Computed values

La6As2PSb3 [C2/m] / OFR2 / near-Fermi-level density of states (DOS, window half-width ≈ 0.4 eV): 0.179 states/eV per atom
Ti2WMoS2Se6 [Pmm2], ε_biax = +2% in the (010) plane, all other strains zero / HSE06+D3(BJ) / near-Fermi-level density of states (DOS, window half-width ≈ 0.4 eV): 0.278 states/eV per atom / strain energy E_s: 10.78 meV per atom / average of the two in-plane principal stresses (tension taken as positive): 4.368 GPa
NbPt3 [Fmmm] / DFT-PBEsol / near-Fermi-level density of states (DOS, window half-width ≈ 0.4 eV): 0.557 states/eV per atom / max. Γ phonon freq. (computed cell): 184.7 cm⁻¹
ScAgGa [Imm2] / DFT-PBEsol / near-Fermi-level density of states (DOS, window half-width ≈ 0.4 eV): 0.586 states/eV per atom / modulus of rigidity (Hill average): 48.42 GPa / VRH Young's modulus: 124.3 GPa / Poisson's ratio from the Hill-averaged bulk and shear moduli: 0.283 / speed of sound (longitudinal, polycrystalline): 4.836 km s⁻¹ / polycrystalline shear wave velocity: 2.660 km s⁻¹
Y2ZnAl [Immm] / DFT (LDA) / near-Fermi-level density of states (DOS, window half-width ≈ 0.4 eV): 0.663 states/eV per atom
Ni3Fe [I4/mmm] / DFT-PBEsol / near-Fermi-level density of states (DOS, window half-width ≈ 0.4 eV): 0.994 states/eV per atom / spin polarization P close to the Fermi level: -50.44 % / max. Γ phonon freq. (computed cell): 282.8 cm⁻¹ / largest atomic spin magnetic moment: 2.780 Bohr magnetons; vs lab value: Ni3Fe (Cu3Au type, Pm-3m): ordered moment 2.99 μB (for Fe, ordered state)
Zr6Ti4AgPd [I4/mmm] / r²SCAN+rVV10 / near-Fermi-level density of states (DOS, window half-width ≈ 0.4 eV): 1.051 states/eV per atom
Sr3Ca3Co2CuAl3 [Cm] / DFT-PBEsol / near-Fermi-level density of states (DOS, window half-width ≈ 0.4 eV): 0.874 states/eV per atom / modulus of rigidity (Hill average): 9.66 GPa / VRH Young's modulus: 25.87 GPa / max. Γ phonon freq. (computed cell): 325.2 cm⁻¹ / enthalpy of mixing ΔH_mix from the R3m end members SrCaCuAl and SrCaCoAl: -1.326 meV per atom / Poisson's ratio from the Hill-averaged bulk and shear moduli: 0.339
TaNbN2 [P-6], on the lattice of TaWN2 / DFT-PBEsol / near-Fermi-level density of states (DOS, window half-width ≈ 0.4 eV): 0.165 states/eV per atom
In6N2P2SbAs [P1] / r²SCAN+rVV10 / near-Fermi-level density of states (DOS, window half-width ≈ 0.4 eV): 0.059 states/eV per atom
WNi2Pd2 [Cm] / WC / near-Fermi-level density of states (DOS, window half-width ≈ 0.4 eV): 0.888 states/eV per atom
Ba3SrGa4Si4 [P-6m2], uniaxial strain ε = -2.25% along [0001] / HISS / near-Fermi-level density of states (DOS, window half-width ≈ 0.4 eV): 0.338 states/eV per atom / strain energy E_s: 3.664 meV per atom / longitudinal stress in uniaxial tension (+) or compression (−): -1.940 GPa
TaNb2Au6Pb3 [Cmmm], at the lattice parameters of TaNb2Au6Ga3 / SOGGA / near-Fermi-level density of states (DOS, window half-width ≈ 0.4 eV): 0.460 states/eV per atom
BaAu [P6_3/mmc] / optB88-vdW / near-Fermi-level density of states (DOS, window half-width ≈ 0.4 eV): 0.600 states/eV per atom / max. Γ phonon freq. (computed cell): 116.6 cm⁻¹
TaPt2S3Te3 [Cm] / HISS / near-Fermi-level density of states (DOS, window half-width ≈ 0.4 eV): 0.335 states/eV per atom
Ga7AlN5As3 [P3m1], -4.5% biaxial strain in the (0001) plane / SOGGA / near-Fermi-level density of states (DOS, window half-width ≈ 0.4 eV): 0.153 states/eV per atom / strain energy E_s: 49.25 meV per atom / average of the two in-plane principal stresses (tension taken as positive): -12.19 GPa
Nb3VSe2 [P4mm] / optB88-vdW / near-Fermi-level density of states (DOS, window half-width ≈ 0.4 eV): 0.629 states/eV per atom
Z-phase TaCrN / hybrid DFT (HSE06) (remark: doubtful) / near-Fermi-level density of states (DOS, window half-width ≈ 0.4 eV): 0.233 states/eV per atom
NiAu5Pd2 [C222] / HISS / near-Fermi-level density of states (DOS, window half-width ≈ 0.4 eV): 0.349 states/eV per atom
CuS [F-43m] / hybrid DFT (HSE06) (remark: doubtful: it relaxed to a cell whose proportions differ from the given one's by over 8%) / near-Fermi-level density of states (DOS, window half-width ≈ 0.4 eV): 0.618 states/eV per atom / max. Γ phonon freq. (computed cell): 288.0 cm⁻¹
CuGeSb [P2_13] / mBEEF / near-Fermi-level density of states (DOS, window half-width ≈ 0.4 eV): 0.442 states/eV per atom
HfZr3Ga4Sb4 [I4mm] / HISS / near-Fermi-level density of states (DOS, window half-width ≈ 0.4 eV): 0.502 states/eV per atom
SrCaY2Au4Zn4 [C2/m], +2.4% biaxial strain in the (001) plane, other dimensions held / DFT-PBEsol (remark: doubtful: the average over energy may be far from the value at the Fermi level itself, and can even change the other way) / near-Fermi-level density of states (DOS, window half-width ≈ 0.4 eV): 0.635 states/eV per atom
CdTi2C [Cm] / vdW-DF-C09 / near-Fermi-level density of states (DOS, window half-width ≈ 0.4 eV): 0.676 states/eV per atom